First-principles data

When La replacing Sr in SrTiVO5 [No. 15] (sublattice concentration 1/4) is calculated with AM05, the density of states within about 0.4 eV of the Fermi level is 0.399 states/eV per atom, the spin polarisation near the Fermi level is 67.25 %, the net spin moment of the cell is 4.99 μB and the largest spin moment on one atom is 0.876 μB.
We ran r2SCAN+SOC on Mo replacing W (next to 4 Ta and 4 W) in Ta2W5 [No. 166] (sublattice concentration 1/20) and found that its density of states within about 0.4 eV of the Fermi level is 0.396 states/eV per atom.
When Br replacing S in Y6PtTe3S2 [No. 12] (sublattice concentration 1/8) is calculated with r²SCAN, the density of states within about 0.4 eV of the Fermi level is 0.412 states/eV per atom.
We ran GGA-PBEsol on U2Ir2Ga [P4/mbm] and found that its density of states within about 0.4 eV of the Fermi level is 2.246 states/eV per atom, its spin polarisation near the Fermi level is 16.86 % and its largest spin moment on one atom is 0.312 μB.
We ran HSEsol on a neutral Ni-on-Ge antisite in LaNiGeN [No. 129] (calculated in a cell of 32 atoms) and found that its density of states within about 0.4 eV of the Fermi level is 0.319 states/eV per atom.
We ran LAK on Ni6In2N [Fm-3m] and found that its density of states within about 0.4 eV of the Fermi level is 0.558 states/eV per atom.
We ran r²SCAN on neutral C at an interstitial site in Ti5Te8 [No. 12] (calculated in a cell of 26 atoms) and found that its density of states within about 0.4 eV of the Fermi level is 0.665 states/eV per atom.
We ran LDA on Mo2Cr3Fe [No. 166] and found that its density of states within about 0.4 eV of the Fermi level is 1.388 states/eV per atom.